First-principles data

Ag6MgF12 in R-3 by r²SCAN → spontaneous magnetization 0.17 T, spin polarization of the density of states at the Fermi level -100 %
Hf<sub>2</sub>RhAu in No. 12 by r²SCAN (remark: metallic, and in good metals electrons carry most of the heat) → B/G ratio 3.18, P-wave velocity V<sub>P</sub> 3.99 km/s, sound velocity v<sub>T</sub> (shear mode) 1.88 km/s, average elastic wave velocity v<sub>m</sub> 2.11 km/s, T<sub>Debye</sub> 237 K, minimum lattice thermal conductivity 0.61 W m-1 K-1
Rb<sub>2</sub>Sr<sub>2</sub>TeO<sub>6</sub> in No. 12 by r²SCAN → effective mass of electrons 0.50 m_e
Sr<sub>3</sub>O<sub>2</sub>(AsO<sub>4</sub>) in No. 36 by r²SCAN → E<sub>form</sub> -2.47 eV per atom
Sc<sub>2</sub>FeNiGa<sub>4</sub> in No. 38 by r²SCAN → volume 15.7 Å3/atom
Nb<sub>3</sub>CoAl<sub>2</sub>C in No. 227 by r²SCAN → niobium 4d density of states at the Fermi energy per eV per niobium atom 0.59, cobalt 3d density of states at the Fermi energy per eV per cobalt atom 1.17, aluminum 3p density of states at the Fermi energy per eV per aluminum atom 0.12, carbon 2p density of states at the Fermi energy per eV per carbon atom 0.10
LaTcO<sub>4</sub>Br in No. 12 by r²SCAN shifted to the HSE06 gap → b-axis refractive index at 589 nm 1.91, real part of the refractive index at 589 nm with the electric field 22° off the a axis 2.09, n (λ = 589 nm, E at 35° to c) 2.14
Sc4Zn3Ga in R-3m by r²SCAN → unscreened intraband plasma energy 3.61 eV, lowest volume plasmon energy E<sub>p</sub> 13.65 eV, opaque-surface solar absorptance α<sub>sol</sub> 48 %, visible light transmission (VLT) through a 10 nm film 25 %, spectral width of the indefinite-permittivity range 0.00 eV, average imaginary part of the interband relative permittivity (800–2500 nm) 13